Calculated properties

At the AFQMC on cohesion (with the RPA's size correction) level, K2Mg3SiAs4 (space group C222) shows a cohesive energy by AFQMC of 2.94 eV per atom and a share of the cohesive energy that comes from correlation of 46 %.

At the AFQMC on cohesion (with the RPA's size correction) level, SrMg2Sb2 (space group P-3m1) shows a cohesive energy by AFQMC of 3.03 eV per atom and a share of the cohesive energy that comes from correlation of 42 %.

According to AFQMC on cohesion (with the RPA's size correction), alpha-copper gallium oxide has a cohesive energy by AFQMC of 4.60 eV per atom and a share of the cohesive energy that comes from correlation of 45 %.

At the AFQMC on cohesion (with the RPA's size correction) level, Cd4AsPBr2 (space group I-42m) shows a cohesive energy by AFQMC of 2.16 eV per atom and a share of the cohesive energy that comes from correlation of 47 %.

According to AFQMC on cohesion (with the RPA's size correction), Cs2S2 (dicesium disulfide) (space group Immm, no. 71) has a cohesive energy by AFQMC of 3.04 eV per atom and a share of the cohesive energy that comes from correlation of 42 %.

At the AFQMC on cohesion (with the RPA's size correction) level, α-tellurium dioxide (space group P41212, no. 92) shows a cohesive energy by AFQMC of 3.66 eV per atom and a share of the cohesive energy that comes from correlation of 69 %. In experiments on it, the cohesive energy is 3.57 eV per atom (heats of formation).

According to AFQMC on cohesion (with the RPA's size correction), MgGe(BO3)2 (space group R-3) has a cohesive energy by AFQMC of 5.96 eV per atom and a share of the cohesive energy that comes from correlation of 31 %.

At the AFQMC on cohesion (with the RPA's size correction) level, CdAs2 (space group I4122) shows a cohesive energy by AFQMC of 2.41 eV per atom and a share of the cohesive energy that comes from correlation of 70 %.